First-principles data

crystal	symmetry	theory	result
monoclinic ZnGaPO	P2<sub>1</sub>, no. 4	r2SCAN+rVV10	formation energy -1.05 eV/atom
Sr3ZrSe5	C2/m	r2SCAN+rVV10	volume 28.8 Å³/atom